With PBE, we obtain for Li4PCl in R-3m an electron effective mass m* of 0.34 m_e.
Calculations on Sn₃HfO₈ in Cmmm, No. 65 with PBE yield a cell parameter a of 6.823 Å, a unit cell dimension b of 6.846 Å and a lattice parameter c of 6.478 Å.
Calculations on NiSb₂Te₄ in R3̄m, No. 166 with rev-vdW-DF2 yield a volume of 27.6 Å³/atom.
Calculations on FeCo2 in P-6m2 with PBEsol yield a volume of 10.3 Å³/atom.
Calculations on substitutional Ag on the In site (site 1 of 4) in SnIn₂Au₂Sb in Pmm2, No. 25 (1 out of 8) with SevenNet-0 (machine-learned potential) yield a substitution energy of 0.22 eV.
With PBE, we obtain for a neutral Zr-on-Co antisite in ZrCoBi in F-43m (24-atom cell) (remark: doubtful) a total magnetization of the cell of 3.076 μB.
With PBEsol, we obtain for substitutional Au on the Cd site (next to 1 S and 3 Se) in Cd₄S₂SeTe in P3m1, No. 156 (1 out of 16) a cell parameter a of 4.234 Å, a lattice parameter c of 14.09 Å and a change in cell volume per atom of -0.950 %.
Calculations on SnPb₇Pt₂ in Cm, No. 8 with WC yield a D(E) averaged from about 0.4 eV below to about 0.4 eV above EF of 0.503 states/eV per atom.
With TPSS, we obtain for substitutional Pt on the Ru site (site 2 of 4) in Ru₉NbTa₂ in Cmmm, No. 65 (11.1% Pt doping) a D(E) averaged from about 0.4 eV below to about 0.4 eV above EF of 0.977 states/eV per atom.
Calculations on WMoSTe3 in Pmc21 with SevenNet-l3i5 (machine-learned potential) (remark: doubtful: it includes the strain energy of another functional's geometry) yield a formation energy per atom of -0.31 eV/atom.
With PBEsol, we obtain for a neutral Hf-on-Ti antisite defect in Ga₃Ti₂Hf₃ in P6₃/mcm, No. 193 (32 atoms/cell) an average displacement of first-nearest-neighbor atoms away from the defect site of 0.051 Å and a displacement d_max of the most displaced host atom of 0.058 Å.
With PBE+D3(BJ), we obtain for a sheet of GeCr₂SiTe₆ in R3, No. 146 (layer count 4) an ionisation energy of 4.85 eV.
Calculations on ScInGa2N4 in Imma with PET-MAD-S 1.6 (machine-learned potential) yield a volume of 10.6 Å³/atom.
Calculations on Sc2In2AlGaN6 in Cm with PBEsol yield a hole effective mass (harmonic mean over directions) of 0.744 m_e.
Calculations on neutral interstitial Hf in HfY₂SiO₇ in Cm, No. 8 (33 atoms/cell) with PBEsol yield a computed width of the largest electronic gap close to EF of 3.759 eV and a computed HOMO-LUMO energy gap ΔEHL of 0.712 eV.
With PBE+D3(BJ), we obtain for the (110) surface of NaLiAl2Se4 in C2221 (13.2 Å film) an ionisation energy of 5.46 eV.
Calculations on TaNSe in P4/nmm with PBEsol yield a volume of 13.7 Å³/atom.
With MACE-MPA-0 (machine-learned potential), we obtain for W2MoSi6 in C2/m an incompressibility of 289 GPa.
With PBE, we obtain for Mg substituting for Si (next to 1 Ge and 3 Si) in Ge2Si3 in Cm (1 in 18) (remark: doubtful: it includes the strain energy of another functional's geometry) a substitution energy of 1.75 eV.
With PBE, we obtain for Al3N2P in Imm2 a lowest optical phonon frequency at Γ (imaginary shown as negative) of 183.1 cm^-1.
Calculations on a (112̄0)-oriented ZnCd₂S₂Se surface in P3m1, No. 156 (6.2 Å thick) with AM05 yield a γ_surf of 0.45 J/m^2.
Calculations on In2GaAlSb4 in Pmm2 with r2SCAN yield a computed bandgap energy of 0.44 eV.
Calculations on a neutral Pt-site vacancy in B20 AlPt (32-site supercell, μ_Al at the Al-rich limit) with PBEsol yield an E_form of 0.09 eV.
With LDA, we obtain for ordered Mg₅Al₁.₅In₀.₅ in Cm, No. 8 a D(E) averaged from about 0.4 eV below to about 0.4 eV above EF of 0.353 states/eV per atom.